tetragonal CaIr₂Al₃ intermetallic in P4/mmm, tetragonal
functional: rev-vdW-DF2
lowest optical phonon at the zone centre (negative if imaginary): 77.95 cm⁻¹

monoclinic MgZn₃S₂Te₂ in C2, monoclinic, +1.6% [100] uniaxial strain, lateral dimensions fixed
functional: r2SCAN
lowest optical phonon at the zone centre (negative if imaginary): 70.13 cm⁻¹

trigonal TaMo₂SiC₄ in P3m1, trigonal
functional: PBEsol
lowest optical phonon at the zone centre (negative if imaginary): 80.48 cm⁻¹
resistivity from phonons at 300 K (in the basal plane): 31.59 μΩ cm
resistivity from phonons at 300 K (along c): 177.9 μΩ cm
electron-phonon coupling constant λ: 0.472
electrons' mean free path at 300 K: 6.112 nm

triclinic iron nitride (FeN₄) in P-1, triclinic
functional: PET-OMat-S (machine-learned potential)
lowest optical phonon at the zone centre (negative if imaginary): 336.7 cm⁻¹